First-principles data

| crystal | space group | system | method | remark | ¹⁷O A-tensor eigenvalue of smallest magnitude [MHz] | oxygen-17 hyperfine interaction tensor eigenvalue with the middle absolute value [MHz] | ¹⁷O A-tensor eigenvalue of largest magnitude [MHz] | core contribution to the ¹⁷O Fermi contact term [MHz] |
|---|---|---|---|---|---|---|---|---|
| o-HfO2 | Pca2_1 | Ti–O complex (Ti_Hf–O_i), charge +1, spin 1/2, about C1 symmetry, nucleus: O with 1 Ti at 2.04 Å and 2 Hf at 2.04 to 2.17 Å, 2.43 Å from the atom with the most spin | HSE06 | this charge is never the stable one; the electron may be partly the host's own | 1.90 | 2.45 | -12.5 | 3.78 |